r2SCAN gives monoclinic NiCuSi in P21/m an intraband plasma frequency of 5.93 eV, a Fermi-surface rms average of vF of 6.53 ×10⁵ m/s, an electrical resistivity times electron MFP of 9.80 ×10⁻¹⁶ Ω m², a lowest plasma frequency ωp of 5.23 eV, a plasma frequency along the direction where it is highest of 6.46 eV and a ρ × λ (best axis) of 8.83 ×10⁻¹⁶ Ω m². r2SCAN gives hexagonal Mg2Ga in P-62c an intraband plasma frequency of 4.10 eV, a Fermi-surface rms average of vF of 6.56 ×10⁵ m/s, an electrical resistivity times electron MFP of 20.8 ×10⁻¹⁶ Ω m², a lowest plasma frequency ωp of 3.53 eV, a plasma frequency along the direction where it is highest of 5.05 eV and a ρ × λ (best axis) of 15.4 ×10⁻¹⁶ Ω m².